Q³ α-cristobalite SiO₂(101) surface (4.9 SiOH nm⁻²), band of the bend of OH bonded to Si (mixed with the Si-O stretch of OH bonded to Si; motion of the slab's own bonds; one mode per cell) at the reacting site before the step O-H* + GaMe3 → O-GaMe2* + CH4, A_cell = 1.6 nm² by r²SCAN+rVV10 (remark: such values missed their lab check in r2SCAN+rVV10) => harmonic wavenumber 983 cm-1
germanium, Al–Sb defect pair (Al_{Ge}–Sb_{Ge}), at the measured lattice, charge 0, C3v symmetry, local vibrational mode: the 2nd highest of 2, mainly a stretch of Sb-Al by HSE06 hybrid DFT => harmonic wavenumber (64-site cell, one k-point) 332 cm-1
β-Si₃N₄(0001) functionalized with NH₂ at 6.0/nm² and NH at 6.0/nm², band of the antisymmetric N-H stretch of weakly hydrogen-bonded NH2 bonded to Hf and Si (the lower in wavenumber of 2 such; one mode per cell) at the reacting site before the step N-HfCl(NH2)2* + NH3 → N-Hf(NH2)3* + HCl (earlier: HfCl4 binds at N-H and loses Cl as HCl, then NH3 replaces the grafted group's Cl with NH2, releasing HCl (twice)), A_cell = 1.5 nm² by DFT (PBEsol) (remark: such values missed their lab check in r2SCAN+rVV10) => harmonic wavenumber 3403 cm-1